r2SCAN+rVV10 predicts that the (001) surface of Mn12As3PTe6 (Cm) (remark: may be polar) has a specific surface energy of 0.6 J/m².

r2SCAN meta-GGA gives orthorhombic Ti3BO (Pnma, #62) a formation energy of -1.5 eV atom⁻¹.

r2SCAN meta-GGA predicts that tetragonal Zr-Fe-Co-Al compound ZrFe3Co8Al4 (P4/mmm, #123) has a magnetic moment per atom of 1.0 Bohr magnetons per atom.

r2SCAN meta-GGA predicts that CeFeAl3Si (P21/m) has a density of 4.88 g/cm3, an energy relative to the most stable decomposition products of 135 meV atom⁻¹, an E_coh of 4.35 eV atom⁻¹ and a DOS(EF) of 0.78 per eV per atom.

r2SCAN+rVV10 gives monoclinic bismuth ruthenium oxide BiRuO5 (Cc, #9) a formation energy of -0.9 eV atom⁻¹.

r2SCAN meta-GGA predicts that the (100) face of orthorhombic Ba3SiO (Pnma, #62) has a specific surface energy of 0.5 J/m².

r2SCAN meta-GGA gives trigonal titanium chromium aluminum nitride Ti11CrAl6N6 (P31m, #157) a magnetic moment per atom of 0.0 Bohr magnetons per atom.

r2SCAN meta-GGA gives monoclinic copper zirconium oxide CuZrO3 (P21/c, #14) a magnetic moment per atom of 0.0 Bohr magnetons per atom.